RPBE gives the asymmetric 104° (2 -3 5)/(-1 0 -1) GB in MnP-type NiSi with interstitial C (MLIP stability rank 3/147 (rank 1 most stable), solute coverage 0.79 atoms/nm²) (remark: not checked against measurements; may depend on the cell's size) an energy of segregation from the most favourable site in bulk NiSi (negative if exothermic) of -1.41 eV.